First-principles data

| crystal | space group | theory | result |
|---|---|---|---|
| lanthanum platinum gold germanide (La2PtAuGe4) | #38 | r2SCAN | formation energy -0.86 eV per atom |
| yttrium chromium oxide (Y2Cr3O12) | #70 | r2SCAN | nearest neighbours (Cr–O) 1.61 Å; nearest neighbours (Y–O) 2.24 Å |
| ScMgGaAl intermetallic | #47 | r2SCAN | quadrupole coupling size (Mg) 2.55 MHz; highest NQR line (Mg) 0.679 MHz; field gradient Vzz (Ga) 5.92 ×10²¹ V/m²; field gradient's asymmetry (Ga) 0.82; quadrupole coupling size (Ga) 24.5 MHz; highest NQR line (Ga) 13.5 MHz |
| Hf3AuIn2 | P4/mmm | r2SCAN | calculated band gap with spin-orbit coupling 0.00 eV |
| Mg2YGeN | #123 | r2SCAN | electrons per atom (filled shells, N 2p) 4.7; band centre from the Fermi level (filled shells, N 2p) -4.25 eV |
| cesium cerium indium bromide (Cs2CeInBr6) | #59 | r2SCAN+U | band centre from the valence band top (filled shells, In 5s) -2.49 eV; electrons per atom (filled shells, In 5p) 0.8; electrons per atom (filled shells, Br 4p) 5.5; band centre from the valence band top (filled shells, Br 4p) -2.41 eV |
| potassium sodium thallium iodide (KNa3Tl2I6) | #12 | r2SCAN+rVV10 | mean Bader charge (K) 0.82 e; mean Bader charge (Na) 0.87 e; mean Bader charge (Tl) 0.59 e; mean Bader charge (I) -0.77 e |
| SrLaVO4 | I4mm | r2SCAN+U | bulk over shear modulus 1.82; longitudinal sound speed 6.66 km/s; transverse sound speed 3.75 km/s; mean sound speed 4.17 km/s; Debye temperature 521 K; minimum lattice thermal conductivity 1.4 W/(m K) |